Calculated properties

At the HSE06 level, Mo_Al defect near the interface between amorphous Al2O3 and the amorphous InGa3Zn2O8 beneath it (0.0 Å into the amorphous InGa3Zn2O8 from interface 1, at a site bonded to 5 O) (remark: one site in one model; shallow levels aren't counted) shows an equilibrium trap charge state with E_F at E_v of a-InGa3Zn2O8 of 3 e and a q(E_F = E_CBM), a-InGa3Zn2O8 of 1 e.